Calculated properties

Crystal	Symmetry	Method	Net magnetic moment [μB/atom]
K2Sr3O4	R-3m, no. 166	r2SCAN	0.0
LiZrRhPb	F-43m, no. 216	r2SCAN	0.0